Simulation summary

Task: estimate the PBEsol result for the (100) surface of FeCo3 [P2/m] (8.4 Å film).
Answer: mean distance to the nearest neighbour 2.382 Å, distance between the film's outermost nuclei 7.093 Å and shortest distance between two atoms 2.341 Å

Task: estimate the PBEsol result for a (0 0 1) slab of cubic ZrC (9.3 Å film).
Answer: mean distance to the nearest neighbour 2.284 Å, distance between the film's outermost nuclei 6.983 Å and shortest distance between two atoms 2.239 Å

Q: What does PBE give for a (1 0 0) slab of IrPdGe (iridium palladium germanide) [P4/nmm] (7.8 Å film)?
A: The mean distance to the nearest neighbour is 2.478 Å, the distance between the film's outermost nuclei is 6.005 Å and the shortest distance between two atoms is 2.467 Å.

Q: What does PBEsol give for a (112̄0) slab of ordered FeTe₀.₅Se₀.₅ [R3̄m] (5.5 Å film) (remark: doubtful)?
A: The mean distance to the nearest neighbour is 2.338 Å, the distance between the film's outermost nuclei is 3.882 Å and the shortest distance between two atoms is 2.187 Å.

Task: estimate the LDA result for a (0 1 0) slab of ordered NiGe₀.₅Si₀.₅ [P2₁/m] (8.4 Å film).
Answer: mean distance to the nearest neighbour 2.245 Å, distance between the film's outermost nuclei 6.934 Å and shortest distance between two atoms 2.210 Å

Task: estimate the PBE result for a (100) slab of InBi intermetallic (about 7 Å thick, with Sb for the outermost Bi).
Answer: mean distance to the nearest neighbour 3.132 Å, height between the outermost atoms 5.039 Å and distance from a replaced site to the nearest atom of the rest of the film 3.046 Å

Task: estimate the PBEsol result for a (112̄0) slab of ordered Ga₀.₅Al₀.₅N [P3m1] (9.4 Å film).
Answer: mean distance to the nearest neighbour 1.865 Å, distance between the film's outermost nuclei 7.980 Å and shortest distance between two atoms 1.797 Å

Q: What does LDA give for the (10-10) surface of hcp Ru [P63/mmc] (4.6 Å film)?
A: The mean distance to the nearest neighbour is 2.558 Å, the distance between the film's outermost nuclei is 2.811 Å and the shortest distance between two atoms is 2.558 Å.

Task: estimate the PBEsol result for a (112̄0) slab of GaAlNAs [P3m1] (5.3 Å film).
Answer: mean distance to the nearest neighbour 2.016 Å, distance between the film's outermost nuclei 4.539 Å and shortest distance between two atoms 1.829 Å

Q: What does PBEsol give for a (112̄0) slab of ordered HgS₀.₅Te₀.₅ [P3m1] (8.8 Å film)?
A: The mean distance to the nearest neighbour is 2.569 Å, the distance between the film's outermost nuclei is 7.531 Å and the shortest distance between two atoms is 2.482 Å.

Task: estimate the PBEsol result for a (0001) slab of C40 NbSi₂ [P6₄22] (6.6 Å film).
Answer: mean distance to the nearest neighbour 2.582 Å, distance between the film's outermost nuclei 4.460 Å and shortest distance between two atoms 2.554 Å

Q: What does PBE give for the (101) surface of Ni2B [I4/mcm] (8.1 Å film)?
A: The mean distance to the nearest neighbour is 2.047 Å, the distance between the film's outermost nuclei is 6.833 Å and the shortest distance between two atoms is 1.987 Å.

Task: estimate the PBEsol result for a (1 1 1) slab of L12 Fe₃Ge (8.3 Å film).
Answer: mean distance to the nearest neighbour 2.487 Å, distance between the film's outermost nuclei 6.635 Å and shortest distance between two atoms 2.472 Å

Task: estimate the r²SCAN result for a (1 1 0) slab of TiCoCuAl intermetallic [Pmm2] (4.4 Å film).
Answer: mean distance to the nearest neighbour 2.377 Å, distance between the film's outermost nuclei 2.694 Å and shortest distance between two atoms 2.322 Å

Task: estimate the PBEsol result for a (1 0 0) slab of SiO₂ [Pna2₁] (5.1 Å film).
Answer: mean distance to the nearest neighbour 1.624 Å and shortest distance between two atoms 1.605 Å

Task: estimate the PBEsol result for the (010) surface of Na2CdSnSe4 [C2/m] (9.9 Å film).
Answer: mean distance to the nearest neighbour 2.680 Å, distance between the film's outermost nuclei 8.654 Å and shortest distance between two atoms 2.478 Å

Q: What does PBE+D3(BJ) give for a sheet of 1T-TiTe2 [P-3m1] (4 layers)?
A: The mean distance to the nearest neighbour is 2.750 Å, the height between the outermost atoms is 22.77 Å and the mean spacing of the layers is 6.421 Å.

Q: What does PBE give for a (0 0 1) slab of FeSi-type PtAl (4.9 Å film)?
A: The mean distance to the nearest neighbour is 2.522 Å, the distance between the film's outermost nuclei is 3.119 Å and the shortest distance between two atoms is 2.500 Å.

Task: estimate the PBEsol result for a (112̄0) slab of GaAlInN₃ (gallium aluminum indium nitride) [P3m1] (4.6 Å film).
Answer: mean distance to the nearest neighbour 2.059 Å, distance between the film's outermost nuclei 3.503 Å and shortest distance between two atoms 1.975 Å

Task: estimate the PBEsol result for a (1 1 0) slab of Li₂AgAl intermetallic [F4̄3m] (4.4 Å film).
Answer: mean distance to the nearest neighbour 2.591 Å, distance between the film's outermost nuclei 2.904 Å and shortest distance between two atoms 2.503 Å

Task: estimate the LDA result for a (1 0 0) slab of SrAg₂Si₂ (strontium silver silicide) [I4/mmm] (6.5 Å film).
Answer: mean distance to the nearest neighbour 2.568 Å, distance between the film's outermost nuclei 4.558 Å and shortest distance between two atoms 2.291 Å

Q: What does PBE give for a (112̄0) slab of Ga₃PAsSb [P3m1] (4.1 Å film)?
A: The mean distance to the nearest neighbour is 2.414 Å, the distance between the film's outermost nuclei is 3.054 Å and the shortest distance between two atoms is 2.316 Å.

Q: What does LDA give for the (11-20) surface of MgAg [R-3m] (6.0 Å film)?
A: The mean distance to the nearest neighbour is 2.728 Å, the distance between the film's outermost nuclei is 4.788 Å and the shortest distance between two atoms is 2.675 Å.

Task: estimate the PBE+D3(BJ) result for a 2D form of ScInNb₂S₄Se₄ [Cm] (2 layers).
Answer: mean distance to the nearest neighbour 2.506 Å, height between the outermost atoms 9.026 Å and mean spacing of the layers 5.870 Å